Calculated properties

## YIn2 (I41/amd)
DFT-r2SCAN results
energy of formation: -0.56 eV per atom

## Na3Cr(BO3)(PO4) (P21/m)
r²SCAN+U results
energy of formation: -2.47 eV per atom

## orthorhombic OsB2 (Pmmn)
DFT-r2SCAN results
energy of formation: -0.23 eV per atom

## RbNiSnS3 (P21/m)
r²SCAN+rVV10 results
energy of formation: -0.75 eV per atom

## MnFe (C2/m)
DFT-r2SCAN results
energy of formation: 0.11 eV per atom

## TaPo2Cl6 (P-1)
r²SCAN+rVV10 results
energy of formation: -1.24 eV per atom

## VPd12Au3 (P4/mmm)
DFT-r2SCAN results
energy of formation: -0.13 eV per atom

## Ta2NbCr (P4/mmm)
DFT-r2SCAN results
energy of formation: 0.08 eV per atom